Simulation summary

With DD-PBE0 on HSE06 geometries, we obtain for the V$_\text{N}$–V$_\text{B}$ center in h-boron nitride (at the measured lattice, charge -1, spin 1/2, about C2v symmetry, nucleus: B with 3 N at 1.44 to 1.47 Å, 2.87 Å from the atom with the most spin, mean of 2 alike) an isotropic component of the boron-11 hyperfine interaction of -1.42 MHz, an axial part b of the boron-11 hyperfine tensor (where A∥ = a + 2b) of 0.71 MHz, a ¹¹B nuclear quadrupole coupling eQV_zz/h of 3.65 MHz and a Voronoi atomic spin population ρ of -0.002 electrons.